First-principles data

The reaction Si-CH3 + H2S → Si-SH + CH4 of one molecule with one Si-CH3 bond in OSG (SiCOH) with two methyl groups per three Si atoms (modeled as Si₂₇C₁₈O₄₅H₅₄) (at a typical Si–C linkage of 1.85 Å, target Si bonded to 3 O and 1 C, leaving C to 3 H and 1 Si, with Si–C–X angles of 108°, 112° and 113°) was studied in r2SCAN+rVV10 (remark: not checked against measurements; the glass is a bond-switching model), where its reactant complex energy with respect to the isolated molecule and the empty glass equals -0.31 eV. Within rev-vdW-DF2 on r2SCAN+rVV10 geometries, the reaction Si-C + H2S → Si-SH + H-C of one molecule with one Si-C bond in hydrogenated a-SiCN containing 39 atom % H (Si₃₆N₂₂C₂₈H₅₄ supercell) (for cleavage of one typical 1.85 Å bond between the Si under attack (bound to 1 H, 1 N, 2 C) and the departing C (bound to 1 H, 3 Si, at 106°, 110° and 116° to that bond)) (remark: not checked against measurements; the glass is a bond-switching model) is found to have a reactant complex energy with respect to the isolated molecule and the empty glass of -0.19 eV. Within rev-vdW-DF2 on r2SCAN+rVV10 geometries, the reaction Si-O + NH3 → Si-NH2 + H-O of one molecule with one Si-O bond in borophosphosilicate glass with three B and two P to 14 Si (modelled as Si28B6P4O75) (at one 1.64 Å bond picked as typical, with the attacked Si bonded to 4 O, and the leaving O to 2 Si at an angle of 128° to the bond) (remark: not checked against measurements; the glass is a bond-switching model; other bonds change too) is found to have a reactant complex energy with respect to the isolated molecule and the empty glass of -0.98 eV. Within r2SCAN on r2SCAN+rVV10 geometries, the reaction Si-H + H2 → Si-H + H2 of one molecule with one Si-H bond in hydrogenated amorphous SiC with 42 atomic percent hydrogen (simulated as Si₄₀C₄₄H₆₀) (one 1.5 Å bond chosen for a low-energy final state, first coordination shell 1 H + 3 C around the attacked Si and 1 Si around the leaving H) (remark: not checked against measurements; the glass is a bond-switching model) is found to have a reactant complex energy with respect to the isolated molecule and the empty glass of 0.01 eV.